1. AgCsS3 [No. 15], Sb incorporated on the S sublattice (Sb_S) (6-fold site), substituted fraction x = 1/24: OFR2 total spin magnetic moment of the cell 0.999 Bohr magnetons, largest local magnetic moment (spin contribution) 0.245 Bohr magnetons
2. AgZr2Sc6 [No. 189], (10-10) surface plane, 21.8 Å thick film: hybrid DFT (HSE06) calculated band gap 0.0 eV
3. La5As4Bi [No. 139], (110) surface plane, 6.2 Å thick film: HSE12s (remark: doubtful: it includes the strain energy of another functional's geometry) surface formation energy 0.5 J m⁻²
4. MgCd2ZnTe4 [Pm], Al substituting for Zn, 1 in 4: hybrid DFT (HSE06) (remark: doubtful) ΔE_sub 1.4 eV
5. Sn2CuCo [No. 187], (11-20) surface plane, 10.0 Å thick film: HSE12s (remark: doubtful) WF 4.4 eV
6. Sr3CaIrO6 [R-3c], P substituting for O, 1 in 24: DFT (r2SCAN) ΔE_sub 5.0 eV
7. Mo2HfN3 [No. 182], (10-10) surface plane, 8.7 Å thick film: DFT (PBEsol) density of electronic states g(E) within roughly 0.2 eV on either side of the Fermi level 0.472 states/eV per atom
8. PtBaTeO6 [No. 149]: SevenNet-l3i5 (machine-learned potential) formation enthalpy -1.4 eV atom⁻¹
9. Al2Mo2Ti [No. 127], neutral Al vacancy (V_Al), supercell size: 30 atoms, reference: pure elements: hybrid DFT (HSE06) (remark: doubtful: it includes the strain energy of another functional's geometry) defect formation enthalpy ΔHf 3.8 eV
10. AlTi2C MAX phase [No. 194], Ca incorporated on the Ti sublattice (Ca_Ti), substituted fraction x = 1/16: r²SCAN+rVV10 ΔE_sub 3.4 eV
11. AgAuYMg [No. 216], (110) surface plane, 4.9 Å thick film: hybrid DFT (HSE06) density of electronic states g(E) within roughly 0.2 eV on either side of the Fermi level 0.779 states/eV per atom
12. MnTiSb [No. 62]: BLYP (remark: doubtful) density of electronic states g(E) within roughly 0.4 eV on either side of the Fermi level 0.668 states/eV per atom, spin polarisation of the electronic states near the Fermi level -42.90 %, largest local magnetic moment (spin contribution) 2.797 Bohr magnetons
13. AgRhCa2N [No. 123], Sr incorporated on the Ca sublattice (Sr_Ca), substituted fraction x = 1/12: MACE-MPA-0 (machine-learned potential) ΔE_sub 0.4 eV
14. Ba2Zn2GeSn [No. 187]: DFT (r2SCAN) V/N 30 Å³ per atom
15. ZnAgTe2, (110)-cut slab, around 9 Å in thickness: DFT (r2SCAN) WF 5.5 eV
16. PtS [No. 84], Na incorporated on the Pt sublattice (Na_Pt) (site 1 of 3), substituted fraction x = 1/16: vdW-DF2 (remark: doubtful: it includes the strain energy of another functional's geometry) ΔE_sub -0.6 eV
17. Y3NiIn3Si2 [P31m], neutral Y vacancy, 27-atom cell, from the pure elements: DFT-LDA (remark: doubtful: it includes the strain energy of another functional's geometry) defect formation enthalpy ΔHf 3.3 eV
18. Pd2ScMg2 [No. 164]: rev-vdW-DF2 density of electronic states g(E) within roughly 0.2 eV on either side of the Fermi level 0.550 states/eV per atom
19. OsO2Cl2, I incorporated on the Cl sublattice (I_Cl) in a sheet, substituted fraction x = 1/8: hybrid DFT (HSE06) (remark: doubtful: this k-mesh is coarse for a metal) WF 7.3 eV
20. PtTlAsO6 [No. 149], (11-20) surface plane, 7.6 Å thick film: hybrid DFT (HSE06) calculated Eg (direct) 1.664 eV
21. NiZnLaGe2 [No. 119], (100) surface plane, 4.1 Å thick film: vdW-DF2 density of electronic states g(E) within roughly 0.2 eV on either side of the Fermi level 0.453 states/eV per atom
22. Au3Y2Ca [No. 123]: hybrid DFT (HSE06) calculated band gap 0.0 eV
23. Hf3Zr3CoSb2 [P-62m], neutral Sb vacancy, 27-atom cell: hybrid DFT (HSE06) density of electronic states g(E) within roughly 0.4 eV on either side of the Fermi level 0.652 states/eV per atom
24. Mg3RhGa2 [Immm]: PET-MAD-S 1.6 (machine-learned potential) (remark: doubtful: it relaxed to a cell whose proportions differ from the given one's by over 8%) K0 67 GPa